First-principles data

compound; space group; system; theory; remark; result
CsReN2F2; C2/c; -; HSE06@PBE; -; calculated energy gap 2.00 eV
ordered CuBr0.25Cl0.75; P-43m, cubic; -; PET-OMAD-S+D3(BJ) (machine-learned potential); -; K0 67 GPa
Sn2Si; Imma, orthorhombic; tin-site aluminum (Al_Sn) (next to 4 Sn), 1 in 20; DFT-PBE; doubtful: it relaxed to a cell whose proportions differ from the given one's by over 8%; N(E) within ~0.4 eV of EF 0.176 states/eV per atom
Sc2V; P-6m2, hexagonal; (11-20) slab, 7.0 Å film; DFT-PBE; -; magnetic moment per atom 0.64 Bohr magnetons per atom
ordered ZnS0.6Te0.4; C2, monoclinic; -; Stillinger-Weber (force field); -; lowest zone-center optical phonon frequency (negative if imaginary) 105.0 cm-1
BiSbTe3; R3m, rhombohedral; isolated sheet, 2 layers; PBE+D3(BJ); -; "avg. NN distance rNN 3.051 Å; thickness t measured between outermost atomic centres 17.55 Å; mean spacing of neighbouring layers 10.08 Å"
MoSeTe; -; isolated sheet; optB88-vdW; doubtful; ionisation energy 5.07 eV
MoGeSi; I4mm, tetragonal; (110) slab, 7.0 Å film; DFT-PBE; -; surface formation energy 1.88 J/m^2